Simulation summary

Q: What does r2SCAN+rVV10 give for YAgTeS (P3m1)?
A: The heat of formation is -1.30 eV/atom.

Measurements on NaF (rocksalt, Fm-3m) find a formation enthalpy of -576.5 kJ/mol (298 K).
Task: estimate the r2SCAN result for sodium fluoride (NaF) (P6$_3$/mmc).
Answer: heat of formation -2.91 eV/atom

Task: estimate the r2SCAN result for Y$_2$Mg$_2$O$_5$ (P-1).
Answer: heat of formation -3.37 eV/atom

Q: What does r2SCAN give for InSn$_3$Sb (C2/m)?
A: The heat of formation is -0.04 eV/atom.